crystal, symmetry, case, theory, remark, result
near-interface H_i at the GaN(1-100)/SiO2 interface, -, "on the a-SiO2 side, 0.1 Å from interface 1, bonds: 1 O at charge +1, 1 Si at charge -1", HISS, one site in one model; its depth differs with its charge; the same calculation in HSE06 missed its lab check, transition level above valence band of GaN (+1/-1) 3.26 eV
Sc_Ir substitutional defect in the outermost plane of the stepped Ir(211) facet, -, -, rev-vdW-DF2, "this method missed its lab check on pure metals; run without spin, though it may be magnetic", "substitution energy (Sc taken from solid Sc, Ir returned to solid Ir) -3.24 eV; segregation energy (from the like site 4.6 Å deep, negative if this site is favored) -1.25 eV"
nitrided SiO2/Si0.75Ge0.25(110) (strained to Si), -, added O atom (bonded to 2 Si at 1.60 to 1.64 Å with an angle of 141°; 0.1 Å into the amorphous SiO2 from the interface) at an N dangling bond (backed by two Si) with O in place of the N (charge 0; 0.1 Å into the amorphous SiO2 from the interface) in a stack, PBEsol ΔSCF on HSE06 geometries, atoms' shifts narrowly missed their lab check; one small model of the interface, core-level O 1s binding-energy shift (relative to the mean line inside the amorphous SiO2 without the defect) -1.07 eV; initial-state part of the O 1s shift (relative to the mean line inside the amorphous SiO2 without the defect) -0.04 eV; final-state (screening) part of the O 1s shift (relative to the mean line inside the amorphous SiO2 without the defect) -1.03 eV
homogeneous gas-phase protolytic reaction between Mo(OH)2F4 and H2O producing Mo(OH)3F3 and HF, -, -, ωB97X-D3(BJ), -, Mo-F distance (reacting bond in the first reactant) 1.84 Å; Mo-F Mayer bond order (reacting bond in the first reactant) 0.94; Hirshfeld charge on the Mo in the first reactant 1.09 e; H-O distance (reacting bond in the second reactant) 0.96 Å; H-O Mayer bond order (reacting bond in the second reactant) 1.00
DMAS on bare Ru(10-10), -, "coverage 1.09 per nm², reacted: split into SiC2H6N (on Ru) and 3 × H (on Ru), 3 Si-H bonds opened", r2SCAN+rVV10, -, net Bader charge on the adsorbate's original atoms -0.32 e; work function change on adsorption -0.61 eV
fluorinated m-ZrO2(-111) with 18.0 F/nm², -, "ligand transfer F* + In(CH3)3 → CH3* + InF(CH3)2, which hands CH3 to a top Zr atom (originally bonded to 5 F and 3 O), A = 1.33 nm² per surface cell", transition-state theory on RPBE//r2SCAN+rVV10, "r2SCAN+rVV10 missed its lab check on barriers; a lower path may exist; the products lie above the transition state; the starting site has a lower form; the surface is metastable, as it has a lower form", "log10 of the rate of crossing the barrier in s⁻¹ (from the gas at 1 Torr, per free site, 150 °C) -13.8; log10 of the rate of crossing the barrier in s⁻¹ (from the gas at 1 Torr, per free site, 250 °C) -11.3; log10 of the rate of crossing the barrier in s⁻¹ (from the gas at 1 Torr, per free site, 350 °C) -9.6"
Ru replacing Si at the coincidence-lattice interface between Ti(0001) and Si-terminated CoSi2(111), -, "interfacial solute density of one atom per 0.86 nm², 7:12 surface cells in coincidence at 10.9°, titanium layer strained by -2.2% and -2.2%", r2SCAN, "not checked against measurements; an idealized interface, with no sites tried inside the Ti; the partner has distorted; a lower, rearranged form isn't counted; the host has moments that may be an artifact; the interface was relaxed in a higher electronic state", segregation energy from a substitutional site in bulk CoSi2 (negative if bound) (most stable site) -0.07 eV
Mg substituting for Co at the coincidence interface of Si-terminated CoSi2(111) with Ru(0001), -, "substituting on the most open Co site, one solute atom per 0.86 nm², matched at 7:13 surface cells, rotated by 5.2°, Ru strained by 2% and 2%", r2SCAN, "not checked against measurements; an idealized interface, with no sites tried inside the Ru", "segregation energy from its most stable form, off the lattice sites beside an empty Co site, in bulk CoSi2 (negative if bound) -2.49 eV"
amorphous gallium zinc oxide with an atomic Ga:Zn ratio of 5:1, -, "O atom (bonded to 3 Ga; 3.35 Å from the defect) at an O vacancy (charge 0; the missing O was bonded to 2 Ga and 1 Zn; nearest metals Ga at 1.6 Å, Ga at 1.7 Å, Zn at 2.6 Å, Ga at 3.0 Å and Ga at 3.3 Å)", HSE06 on r2SCAN geometries, such values missed their lab check; a learned potential made the glass, quadrupole coupling C_Q of ¹⁷O 5.18 MHz
reaction CH3CH2CH3* → CH3CH2CH2* + H* on Si-terminated ZrSi2(021) (axes c < a < b), -, -, rev-vdW-DF2, "this method missed its lab check; the barrier may be too low, as DFT didn't follow the whole path", activation barrier from the adsorbed reactant 1.29 eV; energy of the transition state relative to the gas-phase reactant 0.99 eV
wurtzite aluminum nitride, -, "Si–vacancy complex (Si_Al–Vac_Al), charge +1, spin 3/2, about C1 symmetry, nucleus: Al with 4 N at 1.87 to 1.89 Å, 4.64 Å from the atom with the most spin", r2SCAN on HSE06 geometries, the ground state is unsure, quadrupole coupling eQVzz/h of ²⁷Al 3.45 MHz; net spin on the atom (in its Voronoi cell) -0.002 electrons
rutile-structured TiO2 with Ti-site co-substitution of 3 P and 1 Li per 16-f.u. supercell, -, "most stable of the configurations tested, unstressed P1 structure, axes as in ideal rutile with a ≤ b", LDA, not checked against measurements; the rutile cell can't hold a distortion that may lower it; undoped rutile TiO2 comes out much too soft; includes local shifts around the defects, mean polar displacement of Ti along a 0.007 Å; mean polar displacement of Ti along b 0.046 Å; mean polar displacement of Ti along c 0.046 Å
"otherwise bare NiSi(010) slab (Pnma, with b the smallest lattice parameter) carrying 7.1 S adatoms per nm²", -, A = 1.13 nm² per surface cell, r2SCAN+rVV10, "a rebuilt layer, which a real surface needn't reach; from a provisional projection; the starting surface has a lower form", mean S-Ni ICOHP (added S bonded to 1 Ni and 2 Si) -1.88 eV; mean S-Ni bond order ICOBI (added S bonded to 1 Ni and 2 Si) 0.31; mean S-Si ICOHP (added S bonded to 1 Ni and 2 Si) -5.08 eV; mean S-Si bond order ICOBI (added S bonded to 1 Ni and 2 Si) 0.72
zinc-blende aluminum arsenide, "F-43m, No. 216", "migration of the Ga interstitial, path: the lowest for long-range travel, charge +1", r2SCAN, it may have changed its form; not checked against measurements, migration barrier at +2% biaxial strain in the (001) plane in the most favourable orientation 1.220 eV
cubic BN (F-43m) with Ge at 1.56% of the N positions and a dopant density of 1.3 × 10²¹ /cm³, -, "non-SOC calculation, ordered array of charge-neutral dopants, undoped r2SCAN cell parameters, dopant point group 3m", r2SCAN, "not checked against measurements; another form is close in energy, and other methods may prefer it", computed mean energy of the second-lowest majority-spin impurity band in the gap (above the valence band edge) 1.74 eV; computed bottom of the second-lowest majority-spin impurity band in the gap (above the valence band edge) 1.60 eV; computed top of the second-lowest majority-spin impurity band in the gap (above the valence band edge) 1.94 eV; filling of the second-lowest majority-spin impurity band in the gap 100 %; share on Ge of the second-lowest majority-spin impurity band in the gap 33 %; share on Ge's neighbors of the second-lowest majority-spin impurity band in the gap 27 %
short-circuited capacitor of tetragonal P4mm BaTiO3(001) with VN(001) electrodes, -, "slab of 16 cation planes, bottom termination TiO2, top termination BaO, rock-salt VN electrodes adopting the film's in-plane lattice constant, abrupt, single-domain", r2SCAN+rVV10, not checked against measurements, lower principal strain of the electrode to fit the film (positive if tensile) -3.2 %; higher principal strain of the electrode to fit the film (positive if tensile) -3.2 %
amorphous 1:4:1 indium-gallium-zinc oxide, -, "Zn atom (bonded to 4 O; 2.73 Å from the defect) at an O vacancy (charge 0; the missing O was bonded to 2 Ga; nearest metals Ga at 1.7 Å, Ga at 1.7 Å, Zn at 2.7 Å, Ga at 2.9 Å and Zn at 3.1 Å)", r2SCAN, such values missed their lab check; a learned potential made the glass, quadrupole coupling C_Q of ⁶⁷Zn -21.0 MHz; field-gradient asymmetry η 0.68
baddeleyite-type hafnium oxide, -, "Sn–Y complex (Sn_Hf–Y_Hf), charge +1, spin 1, about C1 symmetry, nucleus: Sn with 6 O at 2.00 to 2.13 Å, part of the defect, 4.52 Å from the atom with the most spin", PBEsol on HSE06 geometries, the isotropic part lacks core polarization, isotropic ¹¹⁹Sn hyperfine coupling a 46.7 MHz; axial ¹¹⁹Sn hyperfine coupling b (A∥ = a + 2b) 1.48 MHz
one sulfur atom introduced into the amorphous Ti37Al27C36 structure, -, "in one cell, at the highest saddle of the easiest endless path, with nearby atoms Al 2.39, Al 2.41, Ti 2.45, Ti 2.45, Ti 2.55, Al 2.74 Å away", r2SCAN, a learned potential made the glass, Bader charge of S -1.72 e; rough partial volume of S 19.0 Å³; largest displacement of a host atom (one of Al) 2.21 Å
C substituting for Si at the coincidence interface of tetragonal WSi2(110) with Ta-terminated WC-type TaN(0001), -, "one solute atom per 0.71 nm², matched at 4:9 surface cells, rotated by 0.2°, TaN strained by 3.1% and 2.3%", PBEsol, "not checked against measurements; an idealized interface, with no sites tried inside the TaN; the solute relaxes over 1 Å off that site", segregation energy from a substitutional site in bulk WSi2 (negative if bound) (most stable site) -2.31 eV
H at a subsurface interstitial site of Al-terminated NiAl(100), -, "least strongly bound atom of the H adlayer (10.6 nm⁻², 7 per cell), lowest-energy site at a depth of up to 2.15 Å, other adatoms remaining on the surface", RPBE on rescaled rev-vdW-DF2 geometries, the same calculation in rev-vdW-DF2 missed its lab check on pure metals, energy relative to H on the surface 0.58 eV
hafnium nitride (HfN), "Fm-3m, No. 225", "free-standing 1.13 nm thick (100) film, 5-monolayer film, J ∥ [011], 300 K", PBEsol + non-self-consistent spin-orbit coupling on rescaled r2SCAN geometries, not checked against measurements, ballistic conductance per width 13.6 G₀/nm; ballistic conductance per cross-sectional area 0.939 ×10¹⁵ S/m²; ratio to the bulk's ballistic conductance per area 0.819; ratio to the bulk's conductivity (at the same constant relaxation time) 0.715
SiHF* → SiH* + F* on Si/Ti-terminated Ti5Si3(0001), -, -, r2SCAN+rVV10//rev-vdW-DF2, "the same calculation in rev-vdW-DF2 missed its lab check; run without spin, with rev-vdW-DF2's change with spin added; the program warned about an electronic state; the barrier may be too low, as DFT didn't follow the whole path", activation barrier from the adsorbed reactant 0.24 eV
amorphous InGaZnO4 of low density (5.53 g/cm³), -, "In atom (neighbours O at 2.08, 2.10 and 2.24 Å; H at 1.68 Å; nearest metal In at 3.37 Å; 1.68 Å from the defect) at an O vacancy with one H 2.4 Å away (charge 0; as H on metal; the missing O was bonded to 2 In and 1 Zn; the metals nearest to the vacant site are In at 1.9 Å, In at 2.3 Å, Zn at 2.4 Å, In at 3.2 Å and Zn at 3.3 Å)", HSE06 on r2SCAN geometries, not checked against measurements; a learned potential made the glass; this method's Ga and In couplings were 30 to 70% too small in two measured radicals; the isotropic part lacks core polarization; this form is never the stable one in HSE06, isotropic ¹¹⁵In hyperfine coupling -158 MHz; principal ¹¹⁵In hyperfine value (smallest in size) -147 MHz; principal ¹¹⁵In hyperfine value (middle in size) -162 MHz; principal ¹¹⁵In hyperfine value (largest in size) -167 MHz